When an O atom (bonded to 1 Ga and 2 Zn; 3.43 Å from the defect) at an O vacancy (charge 0; the missing O was bonded to 1 Ga and 2 Zn; nearest metals Zn at 1.8 Å, Zn at 2.4 Å, Ga at 3.5 Å, Zn at 3.6 Å and Zn at 3.6 Å) in non-crystalline InGaZnO₄ is calculated with LAK on r2SCAN geometries (remark: such values missed their lab check; a learned potential made the glass; it may ionize in a larger cell; includes a lasting rearrangement of the glass), the C_Q (e²qQ/h) of ¹⁷O is 4.08 MHz.